compound; symmetry; theory; result
Mg5CdO6; P4/mmm; HSE06 hybrid DFT; calculated band gap Eg 2.99 eV
Ni2Sc2Si; Immm, orthorhombic; DFT-LDA; average DOS within approximately ±0.2 eV of the Fermi level 0.821 states/eV per atom